First-principles data

When BAl3AsSb3 (P3m1) is calculated with HSE12s, the calculated band gap is 0.00 eV.
We ran DD-RSH-CAM on Mg2CdHgTe4 (I-4) (-1.5% biaxial strain in the (001) plane) and found that its calculated band gap is 2.06 eV.
As measured, unstrained BeTe (F-43m) has a band gap of 2.8 eV (indirect). When BeTe (F-43m) (+2.4% uniaxial strain along [110]) is calculated with WC, the calculated band gap is 1.71 eV.
We ran HSEsol on Br₆NaV (F4̄3m, cubic) and found that its calculated band gap is 1.13 eV.
When FeCoB2 (P21/m) (P21/m order with 60% unlike pairs) is calculated with PBEsol+DMFT, the calculated band gap is 0.00 eV.
We ran HSE06+D3 on Br₂C₁₈F₁₀N₂S₂ (P2₁/c, monoclinic) (at a pressure of 8 GPa) and found that its calculated band gap is 2.48 eV.
We ran DFT-PBEsol on CuP₂Zr₆ (P6̄2m, hexagonal) and found that its calculated band gap is 0.00 eV.
When GaScAl2N4 (I-4m2) is calculated with DFT-HSE06, the calculated band gap is 2.69 eV.
We ran DFT-HSE06 on Pb₆SSe₄Te (P3m1, trigonal) (-2.4% isotropic strain within the (0001) plane) and found that its calculated band gap is 0.41 eV.
We ran GW (G0W0 from PBE) on SnAsS3 (C2/m) and found that its calculated band gap is 1.71 eV.
We ran TM on Br₂Cl₄SeTl₂ (I4/mmm, tetragonal) (-3% isotropic strain within the (001) plane) and found that its calculated band gap is 2.26 eV.
When Zr2Ti2Si3GeTe4 (Fmm2) is calculated with OFR2, the calculated band gap is 0.00 eV.
We ran DFT-HSE06 on Ga₂O₆SbSc (R3, rhombohedral) and found that its calculated band gap is 3.66 eV.
We ran GW (G0W0 from HSE06) on C2H8N2 (P21/c) (at 2 GPa) and found that its calculated band gap is 7.54 eV.
When I₆PbPd (R3̄m, rhombohedral) (+1.5% isotropic strain within the (0001) plane) is calculated with DFT-HSE06, the calculated band gap is 0.00 eV.
We ran HSE06+D3 on C6H6INO (P21) (at 1.5 GPa) (remark: doubtful: the cell may not be fully relaxed) and found that its calculated band gap is 4.24 eV.
When Li2SrGeSe4 (I-42m) is calculated with DFT-HSE06, the calculated band gap is 2.28 eV.
We ran DD-r²SCANH on K₂O₂Pd (Immm, orthorhombic) and found that its calculated band gap is 4.09 eV.
We ran HSEsol on CoCu₄Nb (F4̄3m, cubic) (+3% isotropic strain within the (001) plane) and found that its calculated band gap is 0.00 eV.
When Ga3AlSe2S2 (P3m1) (+2.4% uniaxial strain along [1-100]) is calculated with HSE06+D3, the calculated band gap is 2.03 eV.
We ran DFT-HSE06 on CaCoGe₂Ni (I4̄m2, tetragonal) (-2% isotropic strain within the (001) plane) and found that its calculated band gap is 0.00 eV.
We ran PBE0 on AlGeInMgO₆ (R3, rhombohedral) and found that its calculated band gap is 5.67 eV.
In the lab, SnS2 (P-3m1) shows a band gap of 2.1 eV (n-type). When berndtite (stannic sulfide) (P3̄m1, trigonal) ([11̄00], [112̄0] shear strain component = +1.2%) is calculated with r²SCAN+D3(BJ), the calculated band gap is 1.70 eV.
We ran DFT-PBEsol on Al₄CoNb₂ (Cm, monoclinic) ((110)-layered antiferromagnetic order) and found that its calculated band gap is 0.00 eV.
When Se₂Te₄Ti₃ (P3̄m1, trigonal) is calculated with HSE06+D3(BJ), the calculated band gap is 0.00 eV.
When MoNb₂Ti (P4/mmm, tetragonal) is calculated with DFT-HSE06, the calculated band gap is 0.00 eV.
When Sr2CdGeN (P21/m) (-1% biaxial strain in the (001) plane) is calculated with DFT-r2SCAN, the calculated band gap is 0.00 eV.
We ran DFT-HSE06 on Al₃CrHg₂O₈ (R3̄m, rhombohedral) and found that its calculated band gap is 2.88 eV.
We ran DFT-r2SCAN on CCo₄O (Fdd2, orthorhombic) and found that its calculated band gap is 0.00 eV.
When GeSn (C2/m, monoclinic) (-3.6% isotropic strain within the (010) plane) is calculated with revTPSS, the calculated band gap is 0.00 eV.
When PtSe₂Te₂Ti (P3̄m1, trigonal) is calculated with HSE12, the calculated band gap is 0.00 eV.
When NiPt₂Si₃Ti₃ (Imm2, orthorhombic) is calculated with DD-RSH-CAM, the calculated band gap is 0.96 eV.